r2SCAN+rVV10 gives the band of the bend of OH bonded to Si (mixed with the Si-O stretch of O bonded to Hf and Si; Si-O stretch of OH bonded to Si; the higher in wavenumber of 2 such; one mode per cell) at the reacting site after the step O-H* + (O)2Hf(C5H5)(NMe2)* → (O)3Hf(C5H5)* + HNMe2 (earlier: HfCp(NMe2)3 binds at O-H and loses NMe2 as HNMe2, then the grafted group loses NMe2 as HNMe2 to another O-H) on amorphous SiO2 with 4.1 OH per nm² (1.5 nm² cell) (remark: such values missed their lab check in r2SCAN+rVV10; one small patch, and a learned potential made the glass; the product may have lower forms) a band position (harmonic approximation) of 1012 cm⁻¹.